Computed values

Cu₂Ru₆Ti₇Ta (Pmmm, No. 47), middle dopant pair by GGA-PBEsol → mean density of states in a window of roughly ±0.4 eV centred on E_F 0.556 states/eV per atom, defect pairing energy (negative when pairing is favourable) 0.003 eV
Hf3Si2 (P4/mbm) by HSE → mean density of states in a window of roughly ±0.4 eV centred on E_F 0.508 states/eV per atom
TiBaH₄ (R-3m, No. 166) by r2SCAN+SOC (remark: doubtful: the cell's symmetry or starting geometry may have kept it from a lower structure) → mean density of states in a window of roughly ±0.4 eV centred on E_F 0.451 states/eV per atom
InCdRbCl₆ (P312, No. 149), neutral hydrogen interstitial defect, 27-atom supercell, referenced to the pure elements by r²SCAN → ΔE_f 1.99 eV
Cs4AsI (R-3m), neutral As vacancy, 24-atom cell by GGA-PBEsol → mean density of states in a window of roughly ±0.4 eV centred on E_F 0.636 states/eV per atom
SnTi₃ (Pm-3m, No. 221), rhodium substitutional on titanium, 1 of 24 replaced by GGA-PBEsol → mean density of states in a window of roughly ±0.4 eV centred on E_F 1.416 states/eV per atom
CoAgRb₂Cl₆(10-10) (P-3m1, No. 164), 17.8-Å-thick slab by HSE → mean NN distance 2.528 Å, slab thickness between the outermost nuclei 15.94 Å, minimum distance between any two atoms 2.266 Å
NiRu₄Y₅(110) (P4/mmm, No. 123), 7.1-Å-thick slab by HSE (remark: doubtful: it includes the strain energy of another functional's geometry) → surface energy γ 1.75 J/m^2
NiGeO₃(0001) (R-3, No. 148), 13.6-Å-thick slab by GGA-PBEsol → maximum local spin moment 1.572 μ_B
D03 Fe₃Ge, gallium substitutional on iron (next to 8 Fe), 1 of 24 replaced by r²SCAN → lattice parameter a 5.776 Å, average nearest-neighbor distance at the 8-coordinate dopant site 2.449 Å, volume change per atom 1.216 %
Ti₂TaO₆ (P4₂/mnm, No. 136) by BLYP → magnetic moment per atom 0.11 Bohr magnetons per atom
AgLa₂Si₃ (Fmmm, No. 69), lutetium substitutional on lanthanum (next to 4 Ag and 8 Si), 1 of 8 replaced by GGA-PBEsol → energy of substitution 0.65 eV